Task: estimate the DFT (r2SCAN) result for the 11 non-hydroxyl O atoms (those within 4 Å of the defect) at interstitial H (charge +1; as a hydroxyl; nearest metals Ga at 2.6 Å, In at 2.6 Å, Zn at 2.6 Å, Zn at 2.9 Å and Ga at 3.2 Å) in amorphous InGaZnO4 (remark: not checked against measurements; a learned potential made the glass; includes a lasting rearrangement of the glass; without the cell's charged background, about 0.2 eV higher per unit of positive charge).
Answer: mean initial-state O 1s binding-energy shift (relative to the same atoms without the defect) -0.31 eV